Simulation summary

am-Al₂O₃ with a surface OH concentration of 7.2 per nm², S atom (bonded to 3 O and C) of intact adsorbed MeSO3H, surface coverage 0.90 nm⁻²; r2SCAN ΔSCF on r2SCAN+rVV10 geometries (remark: its lab check passed, but had no case like this; one small patch, and a learned potential made the glass; the surface is metastable, as it has a lower form; at best metastable, as a reacted form is lower); S 2p3/2 core-level binding energy (CLBE, from the surface's pre-adsorption vacuum level, aligned to one measured peak) 174.34 eV
reaction Mo(CH3NCH2)(N(CH3)2)3* → Mo(N(CH3)2)3* + CH3NCH2* on Mo/N-terminated β-Mo2N(001); harmonic transition-state theory on r2SCAN+rVV10//rev-vdW-DF2 (remark: the same calculation in rev-vdW-DF2 missed its lab check on barriers); log10 k_fwd (s⁻¹) at 200 °C 7.5; log10 k_fwd (s⁻¹) at 300 °C 8.4; log10 k_fwd (s⁻¹) at 400 °C 9.1; log₁₀(k_−1/s⁻¹), reverse step, per site with θ = 1 for each reacting adsorbate, T = 300 °C -5.0
aqueous [Pd(C3H4N2)(OH)(H2O)2]⁺, square planar, singlet, ligand bound by 1 ring N, protonated at ring N; ligand, in any protonation state: imidazole; B3LYP-D4/C-PCM with 12 explicit outer waters; mean Pd–N_ring bond distance 1.988 Å; mean bond length ⟨Pd–OH⟩ 1.996 Å; mean Pd–O(water) bond distance 2.083 Å; number of H-bonds donated to outer-shell waters 6; total number of HBs accepted from the outer solvating waters 4
[Ti(C₂H₃O₂)(OH)₃(H₂O)] in water, distorted octahedral, singlet, ligand bound by 2 carboxyl O; ligand, in any protonation state: acetate; B3LYP-D4/C-PCM with no outer waters; oxygen–hydrogen bond length for the most positive hydrogen 0.971 Å; E_ZPE 296.7 kJ mol⁻¹; CN_Ti 6
low-density amorphous structure of InGaZnO₄ at 5.24 grams per cubic centimetre, O atom (bonded to 1 In and 2 Ga; 2.92 Å from the defect) at an O vacancy holding one H (charge -1; as H on metal; the missing O was bonded to 2 Ga and 1 Zn; nearest metals Ga at 1.4 Å, Ga at 1.4 Å, Zn at 1.9 Å, Ga at 3.8 Å and In at 3.8 Å); HSE06 on r2SCAN geometries (remark: such values missed their lab check; a learned potential made the glass; metals trap two of the electrons, and in HSE06 such forms are almost never as stable as charge +1); nuclear quadrupole coupling constant C_Q of ¹⁷O 6.13 MHz
near-interface H interstitial at coherently strained Al₀.₂₅Ga₀.₇₅N on GaN(0001), 2.7 Å from interface 1 on the GaN side, Ga-polar GaN(0001)/Al₀.₂₅Ga₀.₇₅N, bound to 1 N in the +1 charge state and 3 Ga in the -1 state; r2SCAN (remark: one site in one model; shallow levels aren't counted; its depth differs with its charge); equilibrium charge state with EF = E_VBM of GaN 1 e; stable charge q at the GaN conduction-band edge Fermi level position -1 e
gas-phase ligand exchange between Co(CH₂CHCH₂)(CO)₃ and SiH₂Cl₂ to form CoH(CO)₃ and SiHCl₂CH₂CHCH₂; transition-state theory with Eckart tunneling on ωB97M-V//ωB97X-D3(BJ) (remark: not checked against measurements; part of the path wasn't followed, so the barrier may be higher); log10 of the reaction efficiency k/k_coll at 100 °C in the high-pressure limit -19.5; log10 of the reaction efficiency k/k_coll at 200 °C in the high-pressure limit -16.6; log10 of the reaction efficiency k/k_coll at 300 °C in the high-pressure limit -14.7; log10 of the reaction efficiency k/k_coll at 400 °C in the high-pressure limit -13.3
amorphous In-Ga oxide (In:Ga = 3:1), O atom (bonded to 3 In; 2.98 Å from the defect) at an O vacancy holding one H (charge -1; as H on metal; the missing O was bonded to 3 In and 1 Ga; nearest metals In at 2.0 Å, Ga at 2.1 Å, In at 2.5 Å, In at 3.3 Å and In at 3.6 Å); r2SCAN (remark: such values missed their lab check; a learned potential made the glass; it may ionize in a larger cell; metals trap two of the electrons, and in HSE06 such forms are almost never as stable as charge +1; includes a lasting rearrangement of the glass); nuclear quadrupole coupling constant C_Q of ¹⁷O 5.56 MHz; ηQ 0.60
gas-phase dissociative electron attachment e⁻ + Si(NMe2)(OMe)3 → Si(NMe2)(OMe)2 + OCH3⁻; B2GP-PLYP-D3(BJ)//ωB97X-D3(BJ) (remark: not checked against measurements); thermochemical onset at 0 K 3.74 eV
interstitial hydrogen near the interface between amorphous SiO₂ and the underlying amorphous InGaZnO₄, z = 6.0 Å into a-InGaZnO₄ (z = 0 at interface 2), nearest bonded atoms 1 O at q = +1, 1 In and 1 Zn at q = -1, εF = ε_VBM of a-InGaZnO₄, μ set by molecular H₂; r2SCAN (remark: one site in one model; not converged with the cell's size; not checked against measurements); ΔHf (q = -1) 3.09 eV
a-Si:H (10% H, H₁₂Si₁₀₈ cell), reaction Si-Si + HF → Si-F + H-Si of one molecule with one Si-Si bond, at one 2.43 Å bond picked for a low product, with the attacked Si bonded to 4 Si, and the leaving Si to 4 Si at angles of 62°, 91° and 119° to the bond; PBE0-D3(BJ) on r2SCAN+rVV10 geometries (remark: a learned potential made the glass); computed Γ-point band gap of the cell before the molecule is introduced 2.23 eV; computed cell bandgap at the Γ point with the molecule adjacent, prior to reaction 2.23 eV; computed Eg(Γ) of the product cell 2.23 eV
amorphous In-Ga-Zn-O (In:Ga:Zn = 1:2:1), O atom (bonded to 3 Ga at 1.81 to 2.09 Å), defect-free, melt-quenched sample 2; r2SCAN with semicore states (remark: such values missed their lab check; a learned potential made the glass; the sign means little, as η is near 1); nuclear quadrupole coupling constant C_Q of ¹⁷O 4.75 MHz